Simulation summary

Formula	Space group	Functional	Remark	Formation energy per atom [eV/atom]
Rb2KNbO4	I-42m	DFT (LDA)	doubtful: it includes the strain energy of another functional's geometry	-2.39
TiIr2In	P4/mmm, No. 123	PET-OMat-S (machine-learned potential)	-	-0.46
lutetium(III) sulfide	P2_1/m, No. 11	PBEsol+D3(BJ)	doubtful: it includes the strain energy of another functional's geometry	-2.09
Al6ZrSn	Amm2, No. 38	PET-OMat-S (machine-learned potential)	-	-0.10